Simulation summary

| Compound | Symmetry | Theory | Modulus of rigidity [GPa] | Modulus of elasticity in tension [GPa] |
|---|---|---|---|---|
| Ca$_3$Cl$_3$N | No. 11 | r2SCAN | 24 | 60 |
| Cu$_6$Mn$_9$O$_{20}$ | No. 2 | r2SCAN+U | 57 | 152 |
| Ag$_2$AlCa$_6$ | No. 71 | r2SCAN | 15 | 38 |
| O$_9$V$_3$Zr | No. 9 | r2SCAN+U | 24 | 59 |
| As$_2$Se$_2$Te | No. 12 | r2SCAN | 12 | 30 |
| AuBi$_2$Ni | No. 164 | r2SCAN | 26 | 71 |
| IrRe | No. 187 | r2SCAN | 222 | 561 |
| beta-strontium orthosilicate | No. 14 | r2SCAN+rVV10 | 52 | 131 |
| β-Mn-type Al$_2$CMo$_3$ | - | r2SCAN+rVV10 | 93 | 247 |
| Rh2O3 | Pbcn | r2SCAN | 124 | 320 |
| Al$_3$IrTi$_2$ | No. 194 | r2SCAN | 93 | 232 |
| PPd$_3$Tl$_2$ | No. 63 | r2SCAN | 27 | 74 |